DFT results

Crystal  Symmetry  Case  Theory  Remark  Formation enthalpy [eV]
RbKS  Pnma  neutral Rb vacancy, Rb-rich  r2SCAN+rVV10  -  2.97
Mo5Ge3  I4/mcm, No. 140  neutral missing Ge atom, site 4a at 0 0 0.25, Ge-rich  DFT (r2SCAN)  -  0.95
Cu2HfIn  Fm-3m, No. 225  neutral missing In atom, In-rich  DFT (r2SCAN)  ends as Cu on In's site beside a vacancy of Cu  0.99
Sc5As4Te  Immm  neutral Sc vacancy, site 2a at 0 0 0, Sc-rich  DFT (r2SCAN)  -  2.94
Li2PtH2  Immm, No. 71  neutral missing Li atom, Li-rich  DFT (r2SCAN)  -  1.43
Bi2(SeO3)3  P21/c  neutral Bi vacancy, site 4e at 0.15 0.14 0.34, Bi-rich  DFT (r2SCAN)  -  6.67
Ta2NiSe7  C2/m  neutral Ta vacancy, site 4i at 0.27 0 0.91, Ta-rich  r2SCAN+rVV10  -  4.49
MgCdSi2P4  I-4, No. 82  neutral missing Mg atom, Mg-rich  DFT (r2SCAN)  -  4.36
La3Cu3Bi4  I-43d  neutral La vacancy, La-rich  r2SCAN+rVV10  -  4.81
MgHgS2  P3m1, No. 156  neutral missing S atom, site 1a at 0 0 0.63, S-rich  DFT (r2SCAN)  -  1.54
Ba5Ga5Sn  P-6m2, No. 187  neutral missing Sn atom, Sn-rich  DFT (r2SCAN)  -  2.48
SrNiIn4  Cmcm, No. 63  neutral missing Ni atom, Ni-rich  DFT (r2SCAN)  -  0.68
VCoSi  Pnma  neutral Si vacancy, Si-rich  DFT (r2SCAN)  -  4.10
UPt3  P63/mmc  neutral Pt vacancy, Pt-rich  DFT (r2SCAN)  -  1.40
HfS2  R-3m  neutral Hf vacancy, Hf-rich  r2SCAN+rVV10  -  8.35
Cu3GeO2(PO4)2  P21/m, No. 11  neutral missing Cu atom, site 2a at 0 0 0, Cu-rich  DFT (r2SCAN)  -  3.98
lanthanum oxysulfate  C2/c, No. 15  neutral missing S atom, S-rich  DFT (r2SCAN)  -  8.98
Sr3YRhO6  R-3c, No. 167  neutral missing Y atom, Y-rich  DFT (r2SCAN)  -  9.48
Sb16Se21S3  P-1, No. 2  neutral missing Sb atom, site 2i at 0.21 0.88 0.97, Sb-rich  r2SCAN+rVV10  -  2.11
InAl3Sb4  P-43m, No. 215  neutral missing Sb atom, Sb-rich  r2SCAN+rVV10  -  3.52
Cu2CdO4  I41/a, No. 88  neutral missing Cu atom, Cu-rich  DFT (r2SCAN)  -  4.59
B20 RuGe  P213  neutral Ru vacancy, Ru-rich  DFT (r2SCAN)  -  0.66
NH4BPO4F  P213, No. 198  neutral missing F atom, F-rich  DFT (r2SCAN)  -  6.45
La3Rh7Zn2  R-3m  neutral Rh vacancy, site 18h at 0.17 0.83 0.25, Rh-rich  DFT (r2SCAN)  -  1.95